DFT results

crystal; system; functional; result
gaseous Ti(NMe2)4⁻; doublet, anion of: tetrakis(dimethylamido)titanium (TDMAT); ωB97X-D3(BJ); "Ti-N distance (center to ligand) 1.995 Å; smallest N-Ti-N angle 108 degrees; largest N-Ti-N angle 112 degrees"
an intermediate of the gas-phase ligand exchange Ti(N(CH3)2)4 + SiH2Cl2 → Ti(N(CH3)2)3Cl + SiH2ClN(CH3)2; singlet, with both the old and the new bonds, off the path; ωB97X-D3(BJ); "Ti-N distance (bond that the reaction breaks) 2.11 Å; Ti-N Mayer bond order (bond that the reaction breaks) 0.52; Si-Cl distance (bond that the reaction breaks) 2.14 Å; Si-Cl Mayer bond order (bond that the reaction breaks) 0.87; Ti-Cl distance (bond that the reaction forms) 2.73 Å; Ti-Cl Mayer bond order (bond that the reaction forms) 0.36"
second intermediate in the aqueous cleavage of the Ti-N bond of Ti(OOH)(OH)2-NHTi(OH)3 (a cluster model of titanium nitride in peroxide) by HF2⁻; "3 further explicit waters, etchant at 1 mol/L, a path on which the metal first binds the new group; at this point: with the bond whole and a new group other than water on the metal"; B3LYP-D4/C-PCM; Ti-N distance (bond to the leaving group) 2.239 Å
gas-phase reaction Ti(N(CH3)2)4 + cyclo[NHSiH2NHSiH2] → Ti(cyclo[NSiH2NHSiH2])(N(CH3)2)3 + HN(CH3)2; "second reactant: a molecular model of a silazane ring of two Si; surface modeled: silicon nitride"; ωB97X-D3(BJ); "Ti-N distance (reacting bond in the first reactant) 1.90 Å; Ti-N Mayer bond order (reacting bond in the first reactant) 0.96; Hirshfeld charge on the Ti in the first reactant 0.51 e"
the gas-phase ligand exchange Ti(N(CH3)2)4 + AlH3 → TiH(N(CH3)2)3 + AlH2(N(CH3)2); -; ωB97X-D3(BJ); "Ti-N distance (reacting bond in the first reactant) 1.90 Å; Ti-N Mayer bond order (reacting bond in the first reactant) 0.96; Hirshfeld charge on the Ti in the first reactant 0.51 e; Al-H distance (reacting bond in the second reactant) 1.59 Å; Al-H Mayer bond order (reacting bond in the second reactant) 0.95; Hirshfeld charge on the Al in the second reactant 0.49 e"
the gas-phase protolysis TiI4 + (CH3)2NNH2 → Ti(CH3N(CH3)NH)I3 + HI; -; ωB97X-D3(BJ); "Ti-N distance (new bond in the first product) 1.87 Å; Ti-N Mayer bond order (new bond in the first product) 1.61; Hirshfeld charge on the Ti in the first product 0.26 e; H-I distance (new bond in the second product) 1.61 Å; H-I Mayer bond order (new bond in the second product) 0.99"